We ran r2SCAN+rVV10 on a random substitutional alloy of Hf<sub>0.367</sub>Zr<sub>0.633</sub>S<sub>3</sub> (#11) and found that its cell volume per atom is 20.8 Å³ per atom.